Simulation summary

With DFT (PBEsol), we obtain for neutral interstitial Cs in tetragonal Mg4CsPAs2 (P4/mmm, no. 123) (32-atom cell, from the pure elements) an energy of formation of 2.7 eV. With hybrid DFT (HSE06), we obtain for trigonal Al3Ga2RuSc3 (P31m, no. 157) a density of states N(E) averaged over approximately EF ± 0.4 eV of 0.407 states/eV per atom. With DFT (r2SCAN), we obtain for trigonal V2TiTa3C6 (P3m1, no. 156) a cell length a of 3.080 angstrom and a unit cell dimension c of 14.97 angstrom. Calculations on trigonal Sc2C (P-3m1, no. 164) with r2SCAN+SOC yield a density of states N(E) averaged over approximately EF ± 0.4 eV of 0.736 states/eV per atom. With PET-OMAD-S (machine-learned potential), we obtain for orthorhombic AlAu3Sr2 (Pmm2, no. 25) a cell volume per atom of 25 Å3/atom. With DFT-LDA, we obtain for a neutral Ni-on-Al antisite defect (14-fold site) in tetragonal Al2NiRu2 (I4mm, no. 107) (25-atom cell, from the pure elements) (remark: doubtful: it includes the strain energy of another functional's geometry) an energy of formation of 1.6 eV. Calculations on rhombohedral LaCa2N2 (R-3m, no. 166) with HISS yield a theoretical E_gap of 0.0 eV. Calculations on the (010) surface of monoclinic SnTl2HgI4 (C2/m, no. 12) (11.6 Å film) with r2SCAN+D3(BJ)-ATM yield a theoretical E_gap of 1.8 eV. Calculations on the (110) surface of tetragonal NiIrO4 (I41md, no. 109) (4.4 Å film) with DFT-LDA yield a density of states N(E) averaged over approximately EF ± 0.2 eV of 0.708 states/eV per atom, a near-EF spin polarization of -4.69 % and a largest local magnetic moment (spin contribution) of 0.261 Bohr magnetons. With BEEF-vdW, we obtain for a (11-20) film of MgSn2As2 (about 8 Å thick (on the ordered crystal's own axes)) a density of states N(E) averaged over approximately EF ± 0.2 eV of 0.158 states/eV per atom. With DFT (r2SCAN), we obtain for the (101) surface of tetragonal SnAlMg4 (P4/mmm, no. 123) (11.6 Å film) a work function φ of 3.7 eV. Calculations on Cl on the Se site in rhombohedral PtLa2Se (R-3m, no. 166) (1 in 7) with DFT (r2SCAN) yield a substitutional energy of 0.2 eV.